Simulation summary

G₀W₀@r2SCAN + r2SCAN relaxation energies run on α-silicon nitride, Pd substitutional on Si, Wyckoff 6c, CN = 4 (N), d_avg = 1.74 Å (remark: less sure for a partly filled d or f shell; an unsure finite-size correction; a charge may not be stable; the host's gap may be too narrow; not converged with the cell's size; not checked against measurements) finished: (3−/4−) level relative to the valence band maximum = 4.96 eV
HSE run on wurtzite cadmium sulfide, Ti in an interstitial position (remark: a lower state may be missing; less sure for a partly filled d or f shell; this method missed its lab check) finished: (3+/2+) level relative to the valence band maximum = 0.69 eV, (3+/2+) level's depth below the conduction band minimum = 1.54 eV
G₀W₀@r2SCAN + r2SCAN relaxation energies run on anatase titanium dioxide, Pt substitutional on Ti (remark: spin-orbit coupling matters here, and is left out; less sure for a partly filled d or f shell; a charge may not be stable; the host's gap is unsure; not converged with the cell's size; not checked against measurements) finished: (+/0) level relative to the valence band maximum = 0.99 eV
r2SCAN+rVV10 run on S-for-Mo substitution in a suspended 2H Janus MoSSe monolayer (remark: an unsure charge correction; such values missed their lab check) finished: (−/2−) level relative to the valence band maximum = 2.30 eV, (−/2−) level's depth below the conduction band minimum = -0.64 eV, ε(-1/-2) − E_vac = -3.58 eV
r2SCAN+rVV10 on r2SCAN geometries run on an extra Cu atom in densified amorphous SiO2, mean over cells' lowest sites (remark: not checked against measurements; the glass is a bond-switching model) finished: (2+/+) level relative to the valence band maximum = 0.57 eV, (+/−) level relative to the valence band maximum = 4.16 eV
HSE run on N_O in amorphous In-Ga-Zn-O (In:Ga:Zn = 2:1:2), oxygen position formerly bound to one gallium (1.82 Å) and three indium atoms (2.17, 2.27, 2.31 Å) (remark: a learned potential made the glass; not checked against measurements, and a related check on crystals missed; one site in one model) finished: (+/−) level relative to the valence band maximum = 1.19 eV
DD-RSH-CAM run on zinc-blende GaSb (F-43m), C on Ga's site (remark: an unsure finite-size correction; a lower state may be missing; spin-orbit coupling matters here, and is left out; this method missed its lab check) finished: (+/0) level relative to the valence band maximum = 0.39 eV, (+/0) level's depth below the conduction band minimum = 0.62 eV, (0/−) level relative to the valence band maximum = 0.66 eV, (0/−) level's depth below the conduction band minimum = 0.35 eV
HISS run on diamond cubic Si (Fd-3m), vacancy of Si next to interstitial F, net spin 0 μB at charge +1 and 1 μB at charge 0 (remark: this method missed its lab check) finished: (+/0) level relative to the valence band maximum = 0.59 eV, (+/0) level's depth below the conduction band minimum = 0.83 eV
HSE run on α-aluminum fluoride, Cr in an interstitial position (remark: a lower state may be missing; less sure for a partly filled d or f shell; the host's gap may be too narrow; the guest may have taken a host atom's site; this method missed its lab check) finished: (3+/2+) level relative to the valence band maximum = 3.22 eV, (3+/2+) level's depth below the conduction band minimum = 7.32 eV, (+/−) level relative to the valence band maximum = 9.37 eV, (+/−) level's depth below the conduction band minimum = 1.17 eV
HSE run on substitutional defect C_S in an unsupported 2H-WS2 sheet one monolayer thick (remark: such values missed their lab check) finished: (0/−) level relative to the valence band maximum = 1.42 eV, (0/−) level's depth below the conduction band minimum = 0.94 eV, ε(0/-1) − E_vac = -4.70 eV
r²SCAN run on sphalerite (zinc sulfide), Ge substitutional on Zn, lowest-energy structure taken separately for each charge (remark: not checked against measurements) finished: (+/0) level relative to the valence band maximum = 1.20 eV, pressure coefficient of the (+1/0) transition level relative to the valence band maximum = 22 meV/GPa, ∂(E_CBM − ε(+1/0))/∂P = 36 meV/GPa
HSE run on 3C-silicon carbide, Mo substitutional on Si, lowest-energy structure taken separately for each charge (remark: not checked against measurements) finished: (+/0) level relative to the valence band maximum = 1.27 eV, pressure coefficient of the (+1/0) transition level relative to the valence band maximum = 10 meV/GPa, ∂(E_CBM − ε(+1/0))/∂P = -13 meV/GPa
r2SCAN+rVV10 + SOC run on adatom of H on free-standing monolayer MoS2 (2H) under 2% biaxial tension (remark: such values missed their lab check) finished: (+/0) level relative to the valence band maximum = 0.83 eV, (+/0) level's depth below the conduction band minimum = 0.45 eV, ε(+1/0) − E_vac = -5.18 eV, (0/−) level relative to the valence band maximum = 1.62 eV, (0/−) level's depth below the conduction band minimum = -0.33 eV, ε(0/-1) − E_vac = -4.39 eV
HSE run on N_O defect in amorphous In2O3, O site, first coordination shell in the undefected structure: 3 In at 2.07, 2.08, 2.14 Å (remark: a learned potential made the glass; not checked against measurements, and a related check on crystals missed; one site in one model) finished: (+/−) level relative to the valence band maximum = 1.83 eV
DD-RSH-CAM + a hydrogenic model with r2SCAN's band mass run on alpha-SnO (P4/nmm), interstitial Ag (remark: an unsure finite-size correction; a lower state may be missing; less sure for a partly filled d or f shell; the host's gap may be too wide; this method missed its lab check) finished: (+/0) level relative to the valence band maximum = 0.49 eV, (+/0) level's depth below the conduction band minimum = 0.01 eV
DD-r2SCAN run on IGZO (P2/m), Hg substitutional on Ga, cation-ordered cell, minimum-energy defect configuration for every charge state (remark: not checked against measurements) finished: (0/−) level relative to the valence band maximum = 1.68 eV, pressure coefficient of the (0/-1) transition level relative to the valence band maximum = 8 meV/GPa, ∂(E_CBM − ε(0/-1))/∂P = 15 meV/GPa